A Mo atom (in C6H6Mo; bonded to 6 C, and to O and 3 Ru of the surface) of reacted Mo(C6H6)2 (split into C6H6Mo (on O and Ru) and C6H6 (with no bond to the surface)) on Ru(0001)-(2×2) with 0.25 ML of O in hcp sites (areal coverage of 0.99 per square nanometer) was studied in RPBE ΔSCF on r2SCAN+rVV10 geometries (remark: its lab check passed, but had no case like this; its calibration, in a metal, may not carry over; other products may be lower; less sure for a transition metal in a compound), where its molybdenum 3d5/2 electron binding energy below the Fermi level after calibration against a single experimental peak equals 228.00 eV.

Within PBEsol on HSE06+D3(BJ) geometries, the model's 2 Se atoms bonded to three W and one Hf in the monolayer WSe2 in a stack of monolayer WSe₂ capped with amorphous HfO₂ (remark: atoms' shifts narrowly missed their lab check; one small model of the interface) is found to have a mean initial-state Se 3d binding-energy shift (relative to the mean line inside the monolayer WSe2) of 0.25 eV, a lowest initial-state Se 3d binding-energy shift (relative to the mean line inside the monolayer WSe2) of 0.22 eV and a highest initial-state Se 3d binding-energy shift (relative to the mean line inside the monolayer WSe2) of 0.27 eV.

A C atom (in C4H10Al; bonded to 2 H, C and Al) of reacted AlEt3 (split into C4H10Al (on Ni) and C2H5 (on Si)) on bare NiSi(010), in the setting Pnma, whose b is the shortest axis (coverage 0.89 per nm²) was studied in RPBE ΔSCF on r2SCAN+rVV10 geometries (remark: its lab check passed, but had no case like this; the thin slab distorts; the surface is metastable, as it has a lower form; other products may be lower), where its carbon 1s electron binding energy below the Fermi level after calibration against a single experimental peak equals 283.74 eV.

monoclinic (P21/c) HfO2 with Si on 3.12% of the cation sites and Sn on 3.12% of the cation sites (stress-free, one quasi-random Hf30SiSnO64 cell) was studied in DFT-HSE06, where its mean static dielectric constant at fixed strain equals 16.9, its smallest principal static relative permittivity, strain-clamped equals 14.3, its second-largest principal static permittivity at constant strain equals 17.1 and its largest principal low-frequency dielectric constant, clamped (fixed strain) equals 19.3.

Within HSE06 (relaxed in HSE06), interstitial H in amorphous In-Ga-O with an In/Ga atomic ratio of 2/1 (sample mean, EF at the conduction-band edge, referenced to ½H₂) (remark: a learned potential made the glass; not checked against measurements) is found to have a formation energy at the most stable site in charge state +1 of -1.24 eV and a minimum formation energy across sites in the -1 charge state, excluding non-hydride configurations at -1 of 0.93 eV.

Within PBE0-D3(BJ)//ωB97X-D3(BJ), bond scission in a free Mn(O₂CH) molecule yielding Mn and O₂CH (remark: not checked against measurements) is found to have a bond dissociation energy at 0 K of 3.86 eV.

Within DFT (LDA), HfO₂:Y (Pca2₁, 12.5% cation-site substitution, 3.12% of O sites vacant for charge balance) (zero stress, single Hf₂₈Y₄O₆₂ SQS, single domain, axis 1 ∥ long axis, axis 3 ∥ P (fluorite reference)) (remark: not checked against measurements) is found to have a piezoelectric charge constant d33 of -1.8 pm/V, a piezoelectric charge constant d31 of 3.6 pm/V, a piezoelectric charge constant d32 of -3.3 pm/V, a piezoelectric charge constant d15 of 5.7 pm/V, a piezoelectric charge constant d24 of 10.8 pm/V and a d33,f (clamped film, along c) of -1.76 pm/V.

Zr at the Σ5 symmetric tilt grain boundary on the (310) plane with [001] tilt axis in fcc Cu (most favorable segregation site, 1 solute per 0.81 nm²) was studied in DFT-r2SCAN, where its distance between the zirconium solute and its closest copper neighbor equals 2.72 Å, its Bader charge of the Zr solute equals 1.67 e and its volume of the Voronoi polyhedron around the Zr solute equals 15.3 Å^3.

The reaction [C2H3O2]* + Ru(EtCp)(dmpd) → dmpd* + [C2H3O2]Ru(EtCp) (Ru(EtCp)(dmpd) = (2,4-dimethylpentadienyl)(ethylcyclopentadienyl)ruthenium) at a full inhibitor layer of acetic acid (bound by AcOH + OH* → C2H3O2* + H2O; 3.4 per nm²), less one molecule per cell, on amorphous SiO₂ surface bearing 4.1 OH groups per nm² (in-plane cell area 1.45 nm²) was studied in r2SCAN+rVV10 (remark: not checked against measurements; one patch of a glass that a learned potential made; the slab has a lower form), where its ΔEr for non-interacting reactants going to non-interacting products equals 2.09 eV.

Within r2SCAN molecular dynamics, one impact of a neutral 4 eV Xe atom on clean Pt(111) (angle to normal: 45°, impact parameters: 0.70 Å and 1.57 Å (two top-layer Pt atoms), slab temperature: 0 K, depth origin: topmost host atom, positive downward) (remark: one trajectory, not a mean) is found to have a distance between the projectile and the closest atom at time 1.3 fs of 4.47 Å, a distance between the projectile and the closest atom at time 27.2 fs of 3.95 Å, a distance between the projectile and the closest atom at time 53.7 fs of 3.47 Å, a distance between the projectile and the closest atom at time 80.2 fs of 3.05 Å, a distance between the projectile and the closest atom at time 107.5 fs of 2.74 Å and a distance between the projectile and the closest atom at time 137.1 fs of 2.60 Å.

Within r2SCAN on r2SCAN+rVV10 geometries, a C atom (bonded to 2 N) of gaseous 1,3-dimethylimidazol-2-ylidene (IMe) (molecule in isolation) is found to have a ground-state QTAIM charge of C of 0.81 e and a Bader charge on C in the core-hole state, including the charge of the hole of 0.05 e.

the dissociation of SiH₄* into SiH₃* and H* on the Si-terminated C54 TiSi₂(111) surface precovered with 10.3 Cl atoms/nm² (slab cell with a surface area of 1.36 nm²) was studied in harmonic transition-state theory on r2SCAN+rVV10//rev-vdW-DF2 (remark: the same calculation in rev-vdW-DF2 missed its lab check on clean surfaces' barriers; the surface itself rearranges; the layer rearranges into a lower form than its reference; an adsorbed state may be short-lived; the layer has a lower arrangement that the search missed; counts from the reactant's rearranged layer; the top may be too high, as its layer is in a higher form than the reactant's; may include a further rebuilding of the surface), where its log10 kb (s⁻¹ per site, unit coverages) at 300 °C equals 5.5.

Within r2SCAN-D4//ωB97X-D3(BJ), gaseous TiMeF3 (name: trifluoro(methyl)titanium) (remark: not checked against measurements) is found to have a vertical ionization potential of 10.91 eV, an adiabatic ionization energy of 10.02 eV, an EA_v of 0.31 eV, an EA_adiab of 0.86 eV and an anion VDE of 1.52 eV.

one extra K atom in organosilicate glass (SiCOH) with a 1:1 methyl:Si ratio (q = +1, mean over supercells) was studied in DFT-r2SCAN (remark: the glass is a bond-switching model), where its K Bader charge, initial configuration of migration equals 0.89 e, its total spin magnetic moment at the initial NEB endpoint equals 0 μ_B, its nearest-neighbour distance of K in the initial state of migration equals 2.67 Å and its E_strain(IS) of the amorphous host, migration equals 0.43 eV.

Within CCSD(T)//ωB97X-D3(BJ), dissociative ionization of gaseous W(NH₂)₂ to W(NH₂)⁺ + NH₂ + 2e⁻ by electron impact (remark: not checked against measurements; a ground state's spin is unsure) is found to have a thermodynamic threshold (T = 0 K) of 10.78 eV.

Within r2SCAN+rVV10 on rescaled rev-vdW-DF2 geometries, subsurface interstitial N under the Si-terminated tetragonal MoSi2(112) surface (the most weakly bound atom of an adsorbed layer of 4.8 N atoms/nm² (4 per cell), with the others left on the surface, most stable site up to 2.15 Å deep) (remark: the same calculation in rev-vdW-DF2 missed its lab check on pure metals) is found to have an energy referenced to nitrogen adsorbed on the surface of 1.72 eV.